NaHgI3 in C2/c was studied in r2SCAN+rVV10, where its shear modulus equals 5 GPa and its Young's modulus equals 13 GPa.